First-principles data

tetragonal ordered SrYO2I0.5Br0.5 (P4mm, tetragonal) was studied in AM05, where its calculated direct band gap equals 2.754 eV.